The (001) surface of Ba2Si(BF4)2F6 [C2/m] was studied in r2SCAN, where its valence band maximum below the vacuum level equals 10.83 eV.
the calcium metasilicate(11-1) surface [P2₁/m, monoclinic] was studied in r2SCAN, where its valence band maximum below the vacuum level equals 6.99 eV.
The (100) surface of SnGeS3 [P21/c] was studied in r2SCAN+rVV10, where its valence band maximum below the vacuum level equals 5.65 eV.
The (001) surface of AgZrNS [Pmmn] was studied in r2SCAN, where its valence band maximum below the vacuum level equals 4.47 eV.